Calculated properties

W3VC2N2 (P3m1) by PBEsol -> formation enthalpy -0.4 eV per atom
Mn2GeAl (P4/mmm) by HSE06 (remark: doubtful: it includes the strain energy of another functional's geometry) -> formation enthalpy 0.4 eV per atom
VSc3C2P2 (P-3m1) by HSE06 -> formation enthalpy -0.9 eV per atom
ZnS (P3m1) by PBEsol -> formation enthalpy -0.8 eV per atom [experiment: ZnS (F-43m): formation enthalpy -205.98 kJ/mol, or -1.0674 eV/atom (298 K, more stable of two crystalline forms)]
Ga4TeSe3 (R3m) by rev-vdW-DF2 -> formation enthalpy -0.5 eV per atom
BaNiGe3 (I4mm) by r2SCAN -> formation enthalpy -0.5 eV per atom
C4H6O4 (P21/c) by rVV10 -> formation enthalpy -0.6 eV per atom
SnPdTa6 (P3) by OFR2 (remark: doubtful: it includes the strain energy of another functional's geometry) -> formation enthalpy -0.1 eV per atom
ordered In0.5Al0.5Te (R3m) by HSE06 (remark: doubtful: it includes the strain energy of another functional's geometry) -> formation enthalpy -0.4 eV per atom
CuNi2In (I-4m2) by PBEsol -> formation enthalpy 0.0 eV per atom
ordered MgYRh2Sn0.5Si1.5 (P-1), P-1 ordering, 42% unlike pairs by vdW-DF2 (remark: doubtful: it includes the strain energy of another functional's geometry) -> formation enthalpy -0.6 eV per atom
GaAl2Sb3 (P63mc) by HSE06 -> formation enthalpy -0.3 eV per atom